Compound	Symmetry	Case	Functional	Remark	Result
La3RhNi2Sn3	P-62m	-	BEEF-vdW	doubtful: it includes the strain energy of another functional's geometry	formation energy from the elements -0.72 eV/atom
NbMo8	I4/mmm	(110) surface, 13.3 Å film	PBEsol	-	electronic density of states near the Fermi level (within about 0.2 eV) 0.745 states/eV per atom
YClBr2	No. 12	isolated sheet, 5 ML	r2SCAN+D3(BJ)	-	VBM depth below vacuum 7.77 eV
InBr2	Pnna	(001) surface, 15.5 Å film	HSE06	-	E_vac − E_CBM 3.59 eV
(001)-oriented Mn2CuAs2O8 surface	No. 2	18.5 Å thick	PBEsol	-	workfunction 5.43 eV
(110)-oriented intermetallic Sr3Cu2In4 surface	No. 12	8.6 Å thick	HSE06	doubtful: the cells may differ in a second way, such as a distortion that only some of them made, so their differences needn't come from the stated change	electronic density of states near the Fermi level (within about 0.2 eV) 0.611 states/eV per atom
rubidium potassium phosphide RbK2P	No. 225	(110) surface, 8.4 Å thick	LDA	doubtful: it includes the strain energy of another functional's geometry	surface energy 0.37 J/m²
(11-20)-oriented YScCTe surface	No. 186	9.2 Å thick	HSE06	doubtful: this k-mesh is coarse for a metal	VBM depth below vacuum 4.73 eV